Simulation summary

HSE06 hybrid DFT predicts that In2Ti2O7 (C2/m) (-3% biaxial strain in the (001) plane, other dimensions held) (remark: without LO-TO splitting) has a highest zone-center phonon of 957 cm⁻¹.
DFT (PBEsol) gives WMoIrCo (Pmmm, No. 47) (remark: without LO-TO splitting) a highest zone-center phonon of 231 cm⁻¹.
r2SCAN meta-GGA predicts that In2Ga5P6Sb (R3m, No. 160) (at the lattice parameters of In2Ga5As6Sb) (remark: without LO-TO splitting) has a highest zone-center phonon of 338 cm⁻¹.
DFT (PBEsol) predicts that Hf3Sb (Pm-3n, No. 223) (at the lattice parameters of Ti3Sb) (remark: without LO-TO splitting) has a highest zone-center phonon of 224 cm⁻¹.
PET-MAD-S 1.6 (machine-learned potential) gives AgGaSTe (I2_12_12_1, No. 24) (remark: without LO-TO splitting) a highest zone-center phonon of 312 cm⁻¹.
PET-OMat-S (machine-learned potential) predicts that ordered ZnS0.5Te0.5 (R3m, No. 160) (strained +3.6% in shear between [0001] and [1-100]) (remark: without LO-TO splitting) has a highest zone-center phonon of 307 cm⁻¹.
DFT (PBEsol) predicts that half-Heusler HfPtPb (F-43m) (remark: without LO-TO splitting) has a highest zone-center phonon of 154 cm⁻¹.
vdW-DF3-opt1 gives LaGaAl (P-6m2, No. 187) (remark: without LO-TO splitting) a highest zone-center phonon of 327 cm⁻¹.